Calculated properties

Within r²SCAN, Zn2AgBO4 (No. 121) (remark: signs depend on the cell's orientation) is found to have an e14 component of the piezoelectric stress tensor of -0.49 C/m2 and an e36 component of the piezoelectric stress tensor of -0.37 C/m2.